First-principles data

Within r2SCAN+D4, Cl2O (I4_1/amd, no. 141) is found to have a density of 2.21 g cm⁻³.
AgScTe2 (P3m1, no. 156) was studied in r2SCAN+rVV10, where its density equals 5.89 g cm⁻³ and its cohesive energy equals 3.98 eV atom⁻¹.